r2SCAN meta-GGA run on O interstitial close to the SiO2/Si(001) interface, 1.5% biaxially compressed, d = 0.1 Å into Si from interface 1, 2-fold Si coordination for q = 0, 2-fold for q = -2 (remark: one site in one model; its rebonding leaves an atom further out short of a bond; the same calculation in HSE06 missed its lab check) finished: U_eff (q = -1) = -2.56 eV
TASK run on In on As's site near the interface of HfO2 on In-terminated InAs(001), 1.1 Å into the InAs from interface 2, the lower cation-terminated (001) face of InAs against HfO2, at a site bonded to 4 In (remark: one site in one model; includes a wider rearrangement of the stack; not converged with the cell's size; the same calculation in HSE06 missed its lab check) finished: U_eff (q = +3) = -0.81 eV
HISS run on Si-site vacancy in the interface region of SiO2 on a 4H-SiC(11-20) substrate, 4H-SiC region, 5.3 Å from interface no. 1, 4 C in the site's first coordination shell (remark: one site in one model; the defect moves or rebonds away from this site; the same calculation in HSE06 missed its lab check) finished: U_eff (q = +1) = 0.94 eV, U_eff (q = 0) = -0.52 eV, U_eff (q = -1) = 0.98 eV
HSE06 hybrid DFT run on interstitial O in amorphous InGaZnO4 of low density (5.53 g/cm³), at a site where it rests at charge 0 as a peroxide ion, with O bonded to Ga at 1.94 Å, In at 2.19 Å, and O bonded to Ga at 2.02 Å, In at 2.14 Å (remark: a learned potential made the glass; not checked against measurements, and a related check on crystals missed; a single hole may be bound too weakly; one site in one model) finished: effective electron correlation energy (U) = -1.07 eV
HSE06 hybrid DFT run on Ga interstitial near the amorphous Al2O3/amorphous InGaZn4O7 interface, located 0.2 Å inside the amorphous Al2O3 layer from interface 1, coordinated by 4 O at charge +3 and by 3 O + 2 Zn at charge +1 (remark: one site in one model; includes a wider rearrangement of the stack; the defect moves or rebonds away from this site; not converged with the cell's size; its depth differs with its charge; this method missed its lab check) finished: U_eff (q = +2) = -0.99 eV
TASK run on V_Si near the interface of Hf0.5Zr0.5O2/SiO2 on Si(001), Si side of interface 1 (upper Si(001) face adjoining SiO2), depth 1.7 Å, site with 4 Si neighbors (remark: one site in one model; a nearby site is lower; a lower state of another sort isn't counted; includes a wider rearrangement of the stack; not converged with the cell's size; the same calculation in HSE06 missed its lab check) finished: U_eff (q = -1) = -0.82 eV
r2SCAN meta-GGA run on interstitial O near the interface of SiO2 on the polar faces of GaN, 6.2 Å into the amorphous SiO2 from interface 1, the Ga face, (0001), of GaN against SiO2, bonded to 1 O + 1 Si at charge +1, bonded to 1 Ga + 1 Si at charge -2 (remark: one site in one model; its depth differs with its charge; the same calculation in HSE06 missed its lab check) finished: U_eff (q = 0) = 0.84 eV, U_eff (q = -1) = 1.71 eV
TASK run on a Ge vacancy near the interface of SiO2 on Si0.5Ge0.5(001) strained to Si, 4.9 Å into the Si0.5Ge0.5 from interface 2, at a site bonded to 2 Ge + 2 Si (remark: one site in one model; not converged with the cell's size; the same calculation in HSE06 missed its lab check) finished: U_eff (q = 0) = 0.43 eV
r2SCAN meta-GGA run on single nitrogen vacancy near the interface of fully strained Al0.5Ga0.5N on (0001)-oriented GaN, 3.6 Å into GaN from interface 2, N-face GaN (000-1) / Al0.5Ga0.5N, 4-fold Ga coordination (remark: one site in one model; the same calculation in HSE06 missed its lab check) finished: U_eff (q = +2) = -0.06 eV, U_eff (q = +1) = 2.55 eV, U_eff (q = 0) = 0.16 eV
HISS run on Si2N2O/Si(001) interface with a nearby nitrogen vacancy, 0.2 Å into Si from interface 1, 3-fold Si-coordinated site (remark: one site in one model; the defect moves or rebonds away from this site; the same calculation in HSE06 missed its lab check) finished: U_eff (q = 0) = 0.26 eV
TASK run on O vacancy near the interface in Al2O3/SiO2/Si(001), interface no. 4, lower (001) face of Si/amorphous SiO2, 0.9 Å from the interface into the SiO2, site coordinated by 2 Si (remark: one site in one model; includes a wider rearrangement of the stack; not converged with the cell's size; the same calculation in HSE06 missed its lab check) finished: U_eff (q = +1) = -2.66 eV
HSE06 hybrid DFT run on N_O near the Al2O3/GaN(0001) interface, amorphous Al2O3 side of interface 1, 0.8 Å in, GaN Ga face (0001), bonded to 2 Al + 1 Ga (remark: one site in one model; this method missed its lab check) finished: U_eff (q = 0) = 0.29 eV
HISS run on an N vacancy near the interface of HfO2 on GaN(0001), 3.5 Å into the GaN from interface 2, the N face, (000-1), of GaN against HfO2, at a site bonded to 4 Ga (remark: one site in one model; the same calculation in HSE06 missed its lab check) finished: U_eff (q = +2) = -0.11 eV, U_eff (q = +1) = 2.69 eV, U_eff (q = 0) = -0.30 eV
HSE06+D3(BJ) run on O vacancy near the a-Al2O3/monolayer-WSe2 interface, layer: amorphous Al2O3, distance from interface 1: 1.7 Å, bonded atoms: 3 Al (remark: one site in one model; not converged with the cell's size; a lower structure may be missing; this method missed its lab check) finished: U_eff (q = +1) = -0.45 eV
HSE06 hybrid DFT run on O interstitial near the amorphous HfO2/amorphous In2O3 interface, 1.1 Å into the amorphous In2O3 from interface 2, bonded to 2 In + 1 O at charge +2, bonded to 1 Hf + 3 In at charge -2 (remark: one site in one model; includes a wider rearrangement of the stack; the defect moves or rebonds away from this site; not converged with the cell's size; its depth differs with its charge; this method missed its lab check) finished: U_eff (q = +1) = -1.73 eV, U_eff (q = 0) = 1.72 eV
TASK run on V_Ga near the HfO2/GaAs(110) interface, 3.3 Å from interface 2 on the GaAs side, lower GaAs (110) abutting HfO2, 4×As coordination (remark: one site in one model; the defect moves or rebonds away from this site; a broken-symmetry spin state; the same calculation in HSE06 missed its lab check) finished: U_eff (q = 0) = -0.54 eV